First-principles data

[GGA-PBEsol] Ta3CN2 (space group C2/m), +1% uniaxial strain along [100]: mean atomic volume = 10.7 Å3/atom
[PBE+D3(BJ)] CuInI4 (space group P-3m1), -1.2% biaxial strain in the (0001) plane: mean atomic volume = 31.2 Å3/atom